DFT results

6-layer WS<sub>2</sub> in AbA BcB AbA CaC BcB CaC stacking, stacking written from the bottom layer up, anion sites capitalized by HSE06 on r2SCAN+rVV10 geometries (remark: not checked against measurements) => layer 6 contribution to the VBM (layers counted from the bottom) 1 %, CBM energy at the K point referenced to the top-surface vacuum level -3.850 eV, CBM weight on layer 1 from the bottom 0.00 %, CBM weight on layer 2 from the bottom 0.00 %, CBM weight on layer 3 from the bottom 0.00 %, CBM weight on layer 4 from the bottom 0.00 %